diffusion of the pair of substitutional S and a vacancy on Si sites along the Σ3 (111)[1-10] symmetric tilt grain boundary in fluorite NiSi2 by r2SCAN (remark: not checked against measurements) -> migration barrier along [1-10] 1.85 eV, migration barrier along [11-2] 1.85 eV, lowest-direction migration energy relative to bulk 0.29 eV, migration barrier in the easiest direction minus the bulk's, plus the segregation energy 0.20 eV
VN (space group P-6m2), In migration by the vacancy mechanism, on V's site, paired with a vacancy of V by r2SCAN (remark: not checked against measurements; a structure wasn't relaxed in its final electronic state; activation energies built on it missed their lab check) -> migration barrier within the (001) plane 2.53 eV, upper bound on the 3D migration barrier 2.96 eV, maximum saddle-point energy of the dopant-moving jumps, with the lowest dopant–vacancy pair as zero 1.32 eV
Nb2N (space group No. 162), Ta diffusion via vacancies, replacing niobium, with a niobium-site vacancy as its partner by PBEsol on r²SCAN geometries (remark: not checked against measurements; activation energies built on it missed their lab check) -> migration barrier within the (001) plane 3.50 eV, upper bound on the 3D migration barrier 4.15 eV, maximum saddle-point energy of the dopant-moving jumps, with the lowest dopant–vacancy pair as zero 3.50 eV
Si-site vacancy at the Si-terminated surface of the MnP-type PdSi(001) slab, unreconstructed, termination with the lowest surface energy by RPBE (remark: the same calculation in r2SCAN missed its lab check on pure metals' adatoms; its lowest form is 2 × Si vacancy plus Si adatom; a lower path may exist; a lower form of the defect may exist; may depend on the cell's size; may not be converged with the cell's size; this ideal face wouldn't be stable in equilibrium) -> migration barrier along [010] 1.17 eV, hopping barrier along [010] measured from the deepest metastable state on the hop path 0.67 eV, relative saddle energy (path ∥ [010], unreconstructed defect taken as zero) 1.07 eV, migration energy barrier transverse to [010] 1.17 eV, Em across [010] (from the lowest metastable state on the path) 1.07 eV
diffusion of the interstitial O in bulk NiAl by r²SCAN+rVV10 (remark: the same calculation in r2SCAN missed its lab check) -> migration energy barrier 0.06 eV
zinc-blende InP (space group No. 216), K interstitial migration, path: the lowest for long-range travel, charge +1 by PBEsol -> Em 1.21 eV
diffusion of the interstitial Cu along the Σ17 (410)[001] symmetric tilt grain boundary in rock-salt TiN by r2SCAN (remark: not checked against measurements) -> migration barrier along [001] 0.61 eV
Ta (space group P42/mnm), Rh migration by the interstitial mechanism by RPBE on r²SCAN geometries (remark: not checked against measurements; activation energies built on it missed their lab check) -> activation energy for migration in three dimensions 1.21 eV
BN (space group No. 216), Sb interstitial migration, path: the lowest for long-range travel, charge +3 by PBEsol (remark: depends on the cell's size; not checked against measurements) -> Em 6.17 eV
Ni2Si (space group Pnma), Os migration by the interstitial mechanism, axes b < a < c by RPBE on r²SCAN geometries (remark: not checked against measurements) -> migration energy along [010] 1.74 eV, dissolution energy of Os at the rate-limiting saddle point (reference: bulk osmium) 5.12 eV
Ta4N3 (space group No. 139), Ir interstitial migration, vacancy-ordered rock-salt structure by optB86b-vdW on r²SCAN geometries (remark: not checked against measurements) -> migration barrier within the (001) plane 3.33 eV, upper bound on the 3D migration barrier 5.05 eV, dissolution energy of Ir at the rate-limiting saddle point (reference: bulk iridium) 8.39 eV
TaN (space group No. 187), Fe interstitial migration by r2SCAN (remark: not checked against measurements; a lower path may be missing) -> migration barrier within the (001) plane 3.92 eV, upper bound on the 3D migration barrier 4.11 eV, dissolution energy of Fe at the rate-limiting saddle point (reference: bulk iron) 11.43 eV
NbSi2 (space group No. 180), Li interstitial migration by PBEsol on r²SCAN geometries (remark: not checked against measurements) -> migration energy along [100] 1.21 eV, activation energy for migration in three dimensions 1.47 eV, dissolution energy of Li at the rate-limiting saddle point (reference: bulk lithium) 3.60 eV
RuTi (space group Pm-3m), Rh migration by the vacancy mechanism, on Ru's site, paired with a vacancy of Ru by r2SCAN (remark: not checked against measurements; an upper bound; activation energies built on it missed their lab check) -> activation energy for migration in three dimensions 4.31 eV, maximum saddle-point energy of the dopant-moving jumps, with the lowest dopant–vacancy pair as zero 4.13 eV
CuAu-type InGaAs2, vanadium interstitial migration, an ordered alloy, path: the lowest for long-range travel within one plane, charge +2 by r2SCAN (remark: an unconfirmed saddle; not checked against measurements) -> Em 1.04 eV, migration volume (positive if pressure raises the barrier) 12.9 Å3, rate of change of the diffusion barrier with equibiaxial tensile strain in the (001) plane -40 meV/%, smallest (signed) strain coefficient of the migration barrier over all orientations, uniaxial tension along tetragonal [100] -21 meV/%, maximum strain derivative of the migration barrier over orientations, for tensile strain under uniaxial stress along [100] of the tetragonal cell -19 meV/%
Mo2C (space group No. 60), In interstitial migration, cell edges ordered a < c < b by RPBE on r²SCAN geometries (remark: not checked against measurements) -> migration energy along [001] 0.52 eV, activation energy for migration in three dimensions 1.64 eV, dissolution energy of In at the rate-limiting saddle point (reference: bulk indium) 8.39 eV
OsAl (space group No. 221), Rh diffusion via vacancies, replacing aluminum, with an aluminum-site vacancy as its partner by optB86b-vdW on r²SCAN geometries (remark: not checked against measurements; a lower, disordered structure isn't counted; an upper bound; activation energies built on it missed their lab check) -> activation energy for migration in three dimensions 4.27 eV, maximum saddle-point energy of the dopant-moving jumps, with the lowest dopant–vacancy pair as zero 1.99 eV
Nb4N3 (space group No. 139), Na diffusion via vacancies, replacing niobium, with a niobium-site vacancy as its partner by RPBE on r²SCAN geometries (remark: not checked against measurements; activation energies built on it missed their lab check) -> migration barrier within the (001) plane 3.37 eV, upper bound on the 3D migration barrier 4.44 eV, maximum saddle-point energy of the dopant-moving jumps, with the lowest dopant–vacancy pair as zero 2.30 eV
Mo3Si (space group Pm-3n), V migration by the interstitial mechanism by optB86b-vdW on r²SCAN geometries (remark: not checked against measurements) -> activation energy for migration in three dimensions 0.71 eV, dissolution energy of V at the rate-limiting saddle point (reference: bulk vanadium) 6.64 eV
Nb (space group No. 229), Y diffusion via vacancies, replacing niobium, with a niobium-site vacancy as its partner by PBEsol on r²SCAN geometries (remark: not checked against measurements) -> activation energy for migration in three dimensions 0.98 eV, maximum saddle-point energy of the dopant-moving jumps, with the lowest dopant–vacancy pair as zero 0.08 eV, vacancy–solute binding energy, positive for attraction 1.00 eV
zircon-type ZrSiO4, Cu interstitial migration, path: the lowest for long-range travel along one line, charge +2 by HSE06 (remark: not checked against measurements) -> Em 0.31 eV, migration volume (positive if pressure raises the barrier) 0.9 Å3
zinc-blende AlAs, B interstitial migration, path: the lowest for long-range travel, charge -1 by PBEsol (remark: not checked against measurements) -> Em 0.23 eV
diffusion of the pair of substitutional Ti and a vacancy on Al sites along the Σ5 (310)[001] symmetric tilt grain boundary in L12 Al3Sc by r2SCAN (remark: not checked against measurements) -> migration barrier along [001] 1.85 eV, migration barrier along [1-30] 3.43 eV
zinc-blende ZnS, Na interstitial migration, path: the lowest for long-range travel, charge +1 by HSE06 (remark: not checked against measurements) -> Em 0.93 eV, migration volume (positive if pressure raises the barrier) 8.7 Å3, dE_m/dε for in-plane biaxial strain, (001) plane (ε > 0 in tension, min. over orientations) -50 meV/%, highest slope of migration energy vs. tensile biaxial strain in the (001) plane among hop orientations -23 meV/%, minimum strain derivative of the migration barrier over orientations, uniaxial stress along [110] (tensile strain positive) -66 meV/%, max. dE_m/dε over orientations (uniaxial stress ∥ [110], tensile ε > 0) 19 meV/%
HfB2 (space group No. 191), Nb diffusion via vacancies, replacing hafnium, with a hafnium-site vacancy as its partner by PBEsol on r²SCAN geometries (remark: not checked against measurements; activation energies built on it missed their lab check) -> migration barrier within the (001) plane 7.24 eV, upper bound on the 3D migration barrier 9.15 eV, maximum saddle-point energy of the dopant-moving jumps, with the lowest dopant–vacancy pair as zero 7.24 eV
Ti2AlN (space group No. 194), Na diffusion via vacancies, replacing aluminum, with an aluminum-site vacancy as its partner by PBEsol on r²SCAN geometries (remark: not checked against measurements; activation energies built on it missed their lab check) -> migration barrier within the (001) plane 0.73 eV, maximum saddle-point energy of the dopant-moving jumps, with the lowest dopant–vacancy pair as zero 0.38 eV
Ni3Si (space group Pm-3m), Au migration by the interstitial mechanism by r2SCAN (remark: not checked against measurements) -> activation energy for migration in three dimensions 1.65 eV, dissolution energy of Au at the rate-limiting saddle point (reference: bulk gold) 6.55 eV
diffusion of the interstitial F in bulk CsCl-type IrAl by r2SCAN (remark: not checked against measurements) -> migration energy barrier 0.49 eV
Ta2C (space group No. 164), vanadium interstitial migration by r2SCAN (remark: not checked against measurements) -> migration barrier within the (001) plane 2.88 eV, upper bound on the 3D migration barrier 4.25 eV, dissolution energy of V at the rate-limiting saddle point (reference: bulk vanadium) 8.57 eV
Ta2AlC (space group No. 194), Ir interstitial migration by optB86b-vdW on r²SCAN geometries (remark: not checked against measurements) -> migration barrier within the (001) plane 0.47 eV, upper bound on the 3D migration barrier 9.82 eV, dissolution energy of Ir at the rate-limiting saddle point (reference: bulk iridium) 1.00 eV
diffusion of the pair of substitutional Cu and a vacancy on Ni sites along the (110) twin boundary in MnP-type NiSi by r2SCAN (remark: not checked against measurements) -> migration barrier along [001] 2.11 eV, migration barrier along [1-10] 2.11 eV, lowest-direction migration energy relative to bulk -0.38 eV, migration barrier in the easiest direction minus the bulk's, plus the segregation energy -1.03 eV
MgO (space group No. 225), Mg-vacancy-assisted migration of Mg-site Be, path: the lowest for long-range travel, charge -2 by PBEsol (remark: not checked against measurements) -> Em 1.84 eV